First-principles data

DFT-r2SCAN gives LiTe [P-1] a calculated band gap of 0.43 eV.